[GGA-PBEsol] FeSi-type PtAl, Cd substitutional on Al, 1 of 16 replaced (remark: doubtful): N(E) within ~0.4 eV of E_F = 0.242 states/eV per atom
[HSE] hexagonal-diamond germanium [P6₃/mmc], (112̄0)-oriented surface, H-terminated 12.0 Å slab: calculated band gap = 1.5 eV
[PET-MAD-S 1.6+D3(BJ) (machine-learned potential)] β-potassium bismuth disulfide, (112̄0)-oriented surface, 6.1 Å slab: surface energy σ = 0.7 J/m²
[r²SCAN] titania-II, (100)-oriented surface, 6.8 Å slab: surface energy σ = 1.4 J/m²; vs observed: TiO2 (rutile, P42/mnm): mean surface energy 2.2 J/m² (surface enthalpy)
[r²SCAN] intermetallic Ag₂CuAl₉ [P4/mmm], neutral Al vacancy (site 3 of 4), 24 atoms per supercell, pure elements as reference: formation energy E_f = 0.4 eV
[GGA-PBE] Ti₃CN₂ [I4/mmm], (001)-oriented surface, 19.1 Å slab: workfunction = 3.0 eV
[GGA-PBE] calcium magnesium fluoride CaMgF₄ [Cmmm], (010)-oriented surface, 3.6 Å slab: avg. NN distance r_NN = 2.097 Å, film thickness (nucleus to nucleus) = 2.460 Å, smallest interatomic separation = 2.070 Å
[GGA-PBE] In3Ga2As5 [I-4m2], (100) surface, 6.4 Å film: calculated band gap = 0.4 eV
[PET-OMat-S (machine-learned potential)] intermetallic PtFeCoNi₅ [Immm]: compression modulus = 196 GPa
[GGA-PBEsol] WPSb [Cmc2₁], (010)-oriented surface, 18.1 Å slab: avg. NN distance r_NN = 2.470 Å, film thickness (nucleus to nucleus) = 17.52 Å, smallest interatomic separation = 2.361 Å
[GGA-PBE] lithium niobium bismuth oxide Li₂NbBiO₆ [R3̄] (remark: doubtful: it includes the strain energy of another functional's geometry): formation energy per atom = -1.8 eV atom⁻¹
[GGA-PBE] Hf3SnS5Se2Te [Cm]: formation energy per atom = -1.1 eV atom⁻¹
[PET-OMat-S (machine-learned potential)] yttrium cobalt boride YCo₂B₂ [I4/mmm], (101)-oriented surface, 13.3 Å slab: surface energy σ = 2.4 J/m²
[vdW-DF-cx] intermetallic PdNi [Pmmn], (100)-oriented surface, 9.4 Å slab: workfunction = 4.4 eV
[GGA-PBEsol] tantalum tetratelluride [P4/mcc] (remark: doubtful: the k-mesh, or the interpolation on it, may be too coarse): maximum zone-centre phonon frequency ω_max of the modelled cell = 181.4 cm^-1
[GGA-PBE] ScBiSb₂Se₂Te₄, sheet: avg. NN distance r_NN = 2.844 Å, thickness between the outermost atoms = 7.144 Å, a = 4.180 Å, b-axis length = 7.389 Å, mean separation ⟨d⟩ between bismuth and its 6 closest neighbors = 3.048 Å, mean separation ⟨d⟩ between scandium and its 6 closest neighbors = 2.882 Å